DFT results

At the r2SCAN+rVV10 level, polar Pca2₁ orthorhombic HfO2 (clamped to the polar phase's (101) plane at 0% biaxial strain, in its own lowest orientation) (remark: not checked against measurements) shows a film energy relative to the polar orthorhombic phase (Pca2_1) film of 0.0 meV per formula unit. At the r2SCAN+rVV10 level, polar orthorhombic (Pca21) ZrO2 (clamped to the polar phase's (111) plane at -1% biaxial strain, in its own lowest orientation) (remark: not checked against measurements) shows a film energy relative to the polar orthorhombic phase (Pca2_1) film of 0.0 meV per formula unit. According to HSE06 on r2SCAN+rVV10 geometries, tetragonal (P42/nmc) HfO2 with Ba on 3.12% of the cation sites and compensating vacancies on 1.56% of the O sites (clamped to the polar phase's (111) plane at +2% biaxial strain, in its own lowest orientation, one quasi-random Hf31BaO63 cell) (remark: the same calculation in r2SCAN+rVV10 missed its lab check; the tetragonal cell is distorted, and is tetragonal only on average) has a film energy relative to the polar orthorhombic phase (Pca2_1) film of 43.3 meV per formula unit. At the DFT-PBEsol level, antipolar orthorhombic (Pbca) Hf0.5Zr0.5O2 with Sc on 6.25% of the cation sites and compensating vacancies on 1.56% of the O sites (clamped to the polar phase's (001) plane at -3% biaxial strain, in its own lowest orientation, one quasi-random Hf15Zr15Sc2O63 cell) (remark: not checked against measurements) shows a film energy relative to the polar orthorhombic phase (Pca2_1) film of -81.8 meV per formula unit.